Th diffusion along the Σ9 (114)[1-10] symmetric tilt grain boundary in fcc Ir / RPBE (remark: the same calculation in r2SCAN missed its lab check) / Th_Ir–V_Ir pair migration barrier along [1-10]: 1.81 eV / Th_Ir–V_Ir pair migration barrier along [22-1]: 4.45 eV